First-principles data

Crystal; Space group; System; Theory; Remark; Result; experiment
InIrHfMg; F-43m; -; WC; -; computed E_gap 0.00 eV; -
TaNb3As4P4; P1; -; GGA-PBEsol; -; mean atomic volume 16.7 Å^3/atom; -
Rh2Ti; P63/mmc; -; HSE; -; mean atomic volume 14.1 Å^3/atom; -
Ag4Ni4Ge; I4/mmm; -; optB88-vdW; -; "mean density of states in a window of roughly ±0.2 eV centred on EF 0.939 states/eV per atom; spin polarization P close to the Fermi level -26.34 %; largest single-site spin moment (m_max) 0.161 Bohr magnetons"; -
Ga2MgSe4; P-42m; -; HISS; -; lowest Γ-point phonon frequency excluding acoustic modes (imaginary reported as negative) 85.45 1/cm; -
TaTe4; P4/mcc; +3.38% shear strain between [110] and [001]; PET-OMat-S (machine-learned potential); -; "E_strained − E_unstrained 1.030 meV atom⁻¹; shear stress 0.312 GPa"; -
ordered In0.25Ga0.75P0.5Sb0.5; R3m; +3% shear strain between [11-20] and [1-100]; PET-OMAD-S (machine-learned potential); without LO-TO splitting; maximum zone-center phonon frequency (no LO-TO splitting) 344 1/cm; -
AlB2-type VB2; -; -; GGA-PBEsol; -; lowest Γ-point phonon frequency excluding acoustic modes (imaginary reported as negative) 482.5 1/cm; -
Ga2SbSe; P4/mmm; -; MS-B86bl; doubtful; mean carrier speed at the Fermi energy 9.381 10⁵ m/s; -
InZnAuSc; F-43m; -; GGA-PBEsol; doubtful: two programs disagree under PBEsol; room-temperature resistivity 16.7 micro-ohm cm; -
zinc blende MgSe; -; +1.5% biaxial strain in the (111) plane; WC; -; computed E_gap 2.31 eV; unstrained MgSe (zinc blende, F-43m): band gap 4.05 eV (300 K)
TaZrSi2; P21/m; -; GGA-PBEsol; -; "mean density of states in a window of roughly ±0.2 eV centred on EF 0.442 states/eV per atom; Hill shear modulus 101.4 GPa; polycrystalline Young's modulus (Hill) 255.9 GPa; νH 0.263; polycrystalline P-wave velocity 6.085 km s⁻¹; polycrystalline transverse sound velocity 3.453 km s⁻¹"; -
Al5GaPAs5; P3m1; -1.2% biaxial strain in the (0001) plane; r²SCAN; -; "unit-cell edge length a 3.932 Å; unit cell dimension c 19.75 Å; density ρ 3.831 g/cm^3; average nearest-neighbor distance 2.417 Å; shortest P nearest-neighbour distance 2.381 Å; longest P bond length in the first coordination shell 2.395 Å"; -
Ca2AlVO6; Fm-3m; -; N12; -; "Hill shear modulus 115.3 GPa; polycrystalline Young's modulus (Hill) 288.9 GPa; C11 326.1 GPa; C12 128.5 GPa; C44 127.9 GPa"; -
AgPt2B; P-3m1; -; GGA-PBEsol; -; "orientationally averaged ρλ figure of merit 14.56 10⁻¹⁶ Ω m²; in-plane ρ0 × λ (⊥ c) 17.10 10⁻¹⁶ Ω m²; ρ × λ parallel to the c axis 11.23 10⁻¹⁶ Ω m²; νH 0.405; polycrystalline P-wave velocity 3.854 km s⁻¹; polycrystalline transverse sound velocity 1.537 km s⁻¹"; -
Mg7Zn; P-6m2; -; r²SCAN; -; "density ρ 2.306 g/cm^3; average nearest-neighbor distance 3.073 Å; unit-cell edge length a 6.240 Å; unit cell dimension c 5.029 Å; average Zn-site bond length (12 nearest neighbors) 3.095 Å"; -